Calculated properties

r2SCAN ΔSCF on r2SCAN+rVV10 geometries gives a Hf atom (bonded to 4 N) of intact adsorbed Hf(NEt2)4 on adsorbate-free Mo(110) (surface coverage 0.65 nm⁻²) (remark: its lab check passed, but had no case like this; its calibration, in a metal, may not carry over; less sure for a transition metal in a compound) a BE(Hf 4f7/2) relative to the Fermi edge with single-line experimental calibration of 15.50 eV.
r2SCAN ΔSCF on r2SCAN+rVV10 geometries gives a surface Hf atom (bonded to 5 O and 2 F, and to F of the adsorbate; 1.3 Å below the adsorbate-free surface's top heavy atom) beside reacted NF3 (split into NO (with O from the slab, with no bond to the surface) and 3 × F (on Hf)) on fluorinated monoclinic HfO2(001) with 7.6 × 10¹⁴ bridging F atoms/cm² (surface coverage 0.95 nm⁻²) (remark: its lab check passed, but had no case like this; one of several forms of this termination; the surface is metastable, as it has a lower form; its calibration, in a metal, may not carry over; other products may be lower; less sure for a transition metal in a compound) a Hf 4f7/2 core ionization energy (relative to the vacuum level of the surface with no adsorbate, calibrated using one experimental peak) of 23.04 eV.
HSE06 ΔSCF on r2SCAN+rVV10 geometries gives a Hf atom (bonded to 4 Cl, and to 2 O of the surface) of intact adsorbed HfCl4 on hydroxylated anatase TiO2(001) at a terminal OH coverage of 4.7 nm⁻² (surface coverage 0.78 nm⁻²) (remark: its lab check passed, but had no case like this; the real surface's full reconstruction is left out; its calibration, in a metal, may not carry over; less sure for a transition metal in a compound) a Hf 4f7/2 core ionization energy (relative to the vacuum level of the surface with no adsorbate, calibrated using one experimental peak) of 23.01 eV.
RPBE ΔSCF on r2SCAN+rVV10 geometries predicts that a Hf atom (in C6H18HfN3; bonded to 3 N, and to 3 Pt of the surface) of the adsorbed product of the step Hf(NMe2)4 → Hf(NMe2)3* + NMe2* on adsorbate-free Pt(111) (surface coverage 0.94 nm⁻²) (remark: its lab check passed, but had no case like this; the program warned about the relaxation's electronic state; its calibration, in a metal, may not carry over; the product may have lower forms; less sure for a transition metal in a compound) has a BE(Hf 4f7/2) relative to the Fermi edge with single-line experimental calibration of 14.92 eV.